Calculated properties

formula, symmetry, system, functional, result
2H-PbI2, P-3m1, -1.5% biaxial strain parallel to (0001), DFT (LDA), E(ε) − E(0) 1.660 meV atom⁻¹; average in-plane stress (σ_xx + σ_yy)/2 (tensile > 0) -0.459 GPa
gallium titanium oxide Ga2TiO5, C2/c, uniaxial strain ε = +0.8% along [010], GFN1-xTB (tight binding), E(ε) − E(0) 0.396 meV atom⁻¹; uniaxial stress σ (positive in tension) 1.584 GPa